crystal, space group, method, result
orthorhombic ordered Mg0.5Zn0.5As2, "F222, no. 22", r²SCAN, binding energy of a hydrogen-like acceptor 21.0 meV; orbital radius of a hydrogen-like acceptor 22.5 Å; binding energy of a hydrogen-like donor 10.3 meV; orbital radius of a hydrogen-like donor 46.8 Å; static permittivity that screens a point charge 14.9
rhombohedral RbGeI3, R3m, r²SCAN+rVV10, binding energy of a hydrogen-like acceptor 2.5 meV; orbital radius of a hydrogen-like acceptor 112.0 Å; static permittivity that screens a point charge 25.6